Computed values

single layer of In2S3 adopting an α-In2Se3-type lattice, uniform polarization reversal at fixed lattice, starting with the fourfold metal below and sixfold above, s is the path length over all atoms
functional: r²SCAN+rVV10
remark: not checked against measurements
energy relative to the start at s = 2.93 Å: -24.1 meV per 5-atom cell
energy relative to the start at s = 3.41 Å: -14.2 meV per 5-atom cell
energy relative to the start at s = 3.79 Å: 10.4 meV per 5-atom cell
energy relative to the start at s = 4.27 Å: 24.6 meV per 5-atom cell
energy relative to the start at s = 4.64 Å: 19.2 meV per 5-atom cell
energy relative to the start at s = 5.04 Å: 6.8 meV per 5-atom cell